{"compound": "FeB-type TiSi", "space_group": "Pnma", "method": "DFT-LDA", "longest Ti bond length in the first coordination shell [angstrom]": 2.725}